Within r2SCAN, BiMgTiO5 [P2_1/c] is found to have a volume of 13.8 Å^3/atom.

Within r2SCAN, Sc2Ta3C4 [C2/m] is found to have a shear modulus μ of 150 GPa, a Young's modulus of elasticity of 364 GPa, a Poisson ratio (ν) of 0.22, a ρ_calc of 9.83 g/cm3, a modulus of hydrostatic compression of 213 GPa and an elastic anisotropy index Aᵁ of 0.12.

Within r2SCAN, La2ScHfP4 [P2/m] is found to have a resistivity × MFP, worst axis of 26.4 ×10⁻¹⁶ Ω m².

BaAg2S2 [I41/amd] was studied in r²SCAN+rVV10 shifted to the HSE06 gap, where its refractive index n (λ → ∞) equals 2.33, its high-frequency dielectric constant equals 5.43, its refractive index at 589 nm equals 2.47, its Δn(λ → ∞) equals 0.049, its refractive-index anisotropy at 589 nm equals 0.041 and its Abbe's number equals 12.

Within r2SCAN, InZrTe [P4/nmm] is found to have a nearest-neighbour spacing d(In–In) of 2.85 Å and a closest Zr–Te contact distance of 3.01 Å.

VW4Mo4 [Fmmm] was studied in r2SCAN, where its size of the Mo NMR quadrupolar coupling CQ equals 0.465 MHz and its highest Mo NQR frequency equals 0.134 MHz.

Within r2SCAN, Ca3Mg4Si4 [Immm] (remark: metallic, and in good metals electrons carry most of the heat) is found to have a bulk modulus divided by modulus of rigidity of 1.26, a longitudinal elastic wave velocity (vl) of 7.08 km s⁻¹, a shear-wave speed cs of 4.40 km s⁻¹, a mean sound velocity vm of 4.85 km s⁻¹, a Debye temperature of 517 K and a κ_min of 1.1 W/(m K).

La7HgBr12 [R-3] was studied in r²SCAN+rVV10, where its energy above the hull (EAH) equals 45 meV per atom, its cohesive energy equals 4.29 eV atom⁻¹, its ρ_calc equals 5.23 g/cm3 and its heat of formation with spin-orbit effects included equals -1.896 eV atom⁻¹.